[rev-vdW-DF2] Ni(CH3NC(CH3)NCH2) surface species on NiAl(110) whose outermost layer consists of Al and Ni atoms: intramolecular Ni–N bond length of the adsorbed species = 1.87 angstrom
[rev-vdW-DF2] NiCp(NO) adsorbed on Ni-terminated δ-Ni2Si(100) (axes b < a < c): intramolecular Ni–N bond length of the adsorbed species = 1.84 angstrom, intramolecular N–O bond length of the adsorbed species = 1.20 angstrom